Computed values

| crystal | space group | case | theory | defect formation enthalpy ΔH<sub>f</sub> [eV] |
|---|---|---|---|---|
| La2AgAl7 | P-4m2 | neutral Al vacancy (site 5 of 5), 30-atom cell, from the pure elements | PBEsol | 0.65 |